DFT results

Crystal & Symmetry & System & Theory & Remark & Result \\
\hline
β-SrCN2 & R-3m & interstitial N, in the growth that favours it most & r2SCAN with HSE06 band edges & - & formation energy at the VBM for charge state +1 3.75 eV; formation energy at the VBM for charge state 0 4.75 eV; formation energy at the VBM for charge state -1 6.74 eV; formation energy at the VBM for charge state -2 10.25 eV; formation energy at the VBM for charge state -3 15.61 eV \\
Sc3Rh3GeAs2(10-10) surface & P-62m & terminated by Sc over As & r2SCAN meta-GGA & - & work function 3.57 eV \\
Ba2TaN3 & C2/c & (001) surface, ending in N over Ba & r2SCAN meta-GGA & - & E_surf 0.75 J/m² \\
Lu(SeO3)F & P21/m & oxygen vacancy, site 2e at 0.08 0.25 0.47 & r2SCAN with HSE06 band edges & further charges may be stable & no. of unpaired electrons for defect charge +2 0.00; no. of unpaired electrons for defect charge +1 1; no. of unpaired electrons for defect charge 0 0.00 \\